First-principles data

With DFT-r2SCAN, we obtain for MnMoAs₂ (Pmn2₁) (moments aligned in the same direction) a density of states within about 0.4 eV of the Fermi level of 0.375 states/eV per atom, a spin polarisation near the Fermi level of -14.69 % and a largest spin moment on one atom of 3.383 μB. With SCAN, we obtain for Hf2OsIn (P4/mmm) (remark: doubtful) a density of states within about 0.2 eV of the Fermi level of 0.646 states/eV per atom and a mean Fermi velocity of 3.162 10⁵ m/s. With r²SCAN+D3(BJ), we obtain for KOsOBr₄ (C2/m) (-0.8% [001] uniaxial strain) a volume of 25.1 Å³ per atom. With rVV10, we obtain for C10H6In2F4N4 (C2/m) a calculated smallest direct gap of 2.732 eV. Calculations on KAsHf₂O₆ (Amm2) (external pressure of 6 GPa) with DFT-PBEsol yield a mean electron effective mass of 1.10 electron masses. With r²SCAN+D3(BJ), we obtain for TiMo₃Se₅Te₃ (Cm) (+1.5% isotropic strain within the (100) plane) a volume of 23.1 Å³ per atom. Calculations on TaNbSe5 (Pm) with MACE-MPA-0 (machine-learned potential) yield a lowest optical phonon at the zone centre (negative if imaginary) of -35.20 cm⁻¹. Calculations on TiPt₂Al₅ (I4/mmm) (-2.4% [100] uniaxial strain) with DFT (LDA) yield a density of states within about 0.2 eV of the Fermi level of 0.310 states/eV per atom. With N12, we obtain for ordered Cs₀.₅Rb₁.₅CuSn (Pm) (+0.5% isotropic strain within the (010) plane) a density of states within about 0.2 eV of the Fermi level of 0.721 states/eV per atom. Calculations on hexagonal zirconium monoxide (P6̄2m) (+0.5% isotropic strain within the (0001) plane) with BLYP yield a density of states within about 0.2 eV of the Fermi level of 0.070 states/eV per atom, an energy relative to the unstrained cell of 0.680 meV/atom and a mean in-plane stress, positive in tension of 1.437 GPa. With DFT-PBEsol, we obtain for Ti₉Cd₃CN₂ (P3̄m1) a density of states within about 0.4 eV of the Fermi level of 0.738 states/eV per atom. With DFT-HSE06, we obtain for CdAlF₅ (Immm) a calculated band gap of 6.99 eV. With MACE-MPA-0 (machine-learned potential), we obtain for AgCd₂GaTe₄ (I4̄2m) a volume of 34.3 Å³ per atom. Calculations on Sc₅AgS₈ (F4̄3m) (-0.5% isotropic strain within the (111) plane) with SevenNet-l3i5 (machine-learned potential) yield an energy relative to the unstrained cell of 0.361 meV/atom and a mean in-plane stress, positive in tension of -0.524 GPa. With DFT-PBEsol, we obtain for Cs₂NaTiCl₆ (Fm3̄m) (external pressure of 1.5 GPa) a volume of 25.8 Å³ per atom. Calculations on AlGa₄NSb₄ (R3m) with DFT (LDA) (remark: doubtful: it includes the strain energy of another functional's geometry) yield a formation energy of -0.03 eV per atom. Calculations on Nb₃Si₅C₈ (P3m1) with LAK yield a density of states within about 0.4 eV of the Fermi level of 0.311 states/eV per atom. Calculations on TeAs₂ (P3̄m1) (+0.75% [11̄00] uniaxial strain) with MACE-MPA-0+D3(BJ) (machine-learned potential) yield a volume of 24.4 Å³ per atom. With DFT-HSE06, we obtain for PuSi₃ (Pm3̄m) (remark: not the ground state; doubtful) a lowest optical phonon at the zone centre (negative if imaginary) of 79.82 cm⁻¹. Calculations on TiZnAl (P6₃/mmc) (-2% [11̄00] uniaxial strain) with DFT (LDA) (remark: doubtful) yield a density of states within about 0.2 eV of the Fermi level of 0.502 states/eV per atom. Calculations on YCo₂As₂ (I4/mmm) with DFT (LDA) yield a lowest optical phonon at the zone centre (negative if imaginary) of 126.6 cm⁻¹. With DFT-PBEsol, we obtain for Bi₂CF₂ (P3̄m1) (remark: without LO-TO splitting) a highest zone-center phonon frequency of 371 cm⁻¹. Calculations on Ga₂PN (Pmc2₁) with GAM yield a shear modulus (Hill average) of 67.98 GPa, a Young's modulus (Hill average) of 167.4 GPa, a Poisson's ratio (Hill average) of 0.231, a Vickers hardness (empirical estimate) of 10.27 GPa and a longitudinal speed of sound in a polycrystal of 6.422 km/s. With DFT-r2SCAN, we obtain for AgCu₃ (Pmmn) a density of 9.562 g/cm³, a mean distance to the nearest neighbour of 2.530 Å, a lattice constant a of 2.784 Å, a lattice constant b of 2.794 Å, a lattice constant c of 13.33 Å and a mean distance from the Cu site to its 12 nearest neighbours of 2.604 Å. With DFT-r2SCAN, we obtain for CoPd₆Al (P4/mmm) (remark: not the ground state; doubtful) a density of states within about 0.4 eV of the Fermi level of 0.996 states/eV per atom. Calculations on alpha-manganese sulfate (under +1.5% shear between [010] and [100]) with DFT-r2SCAN yield a net magnetic moment of 0.83 μB per atom. With DFT-PBEsol, we obtain for D1a WNi₄ (+1.2% [110] uniaxial strain) a density of states within about 0.2 eV of the Fermi level of 0.911 states/eV per atom, an energy relative to the unstrained cell of 1.134 meV/atom and a uniaxial stress, positive in tension of 2.885 GPa. With PET-OMat-S (machine-learned potential), we obtain for SrBiFeSnO₆ (R3) (constrained to the SrBiFeTiO₆ lattice) an elastic constant C44 of 69.76 GPa, a Poisson's ratio (Hill average) of 0.312, a longitudinal speed of sound in a polycrystal of 5.765 km/s, a transverse speed of sound in a polycrystal of 3.016 km/s and an elastic Debye temperature of 429.8 K. Calculations on Tl₂LiMnH₆ (P3̄m1) (external pressure of 4 GPa) with HSE12s yield a largest spin moment on one atom of 1.764 μB. Calculations on Sn₃PbO₈ (Pm) (-2% isotropic strain within the (001) plane) with DFT (LDA) yield a median energy of the optical transitions of 6.596 eV. Calculations on Ta2MoO8 (Cmm2) with SCAN yield a hole mass (harmonic mean over directions) of 2.327 m_e. With DFT (LDA), we obtain for PdIn₅ (P4/mmm) (+1.5% [110] uniaxial strain) a density of states within about 0.2 eV of the Fermi level of 0.362 states/eV per atom, an energy relative to the unstrained cell of 0.744 meV/atom and a uniaxial stress, positive in tension of 0.660 GPa.